Simulation summary

| Formula | Symmetry | System | Theory | Shortest Rh–O bond length, q = -4 [Å] | off-center displacement of Rh (charge state -4) [Å] | Shortest Rh–O bond length, q = -5 [Å] | off-center displacement of Rh (charge state -5) [Å] |
|---|---|---|---|---|---|---|---|
| ZrSiO4 | I41/amd | Rh on Si's site | HSE06 | 1.98 | 0.84 | 1.98 | 0.91 |